Computed values

| compound | space group | functional | E_form [eV atom⁻¹] |
|---|---|---|---|
| HgCuAgGeTe4 | I-4 | r2SCAN meta-GGA | -0.14 |
| Sn2Na4P2Cl3 | R-3m | r2SCAN meta-GGA | -1.27 |
| Sn2In4Hg2Mn | C2/m | r2SCAN meta-GGA | 0.04 |
| rhenium triboride | P-6m2 | DFT (PBEsol) | -0.33 |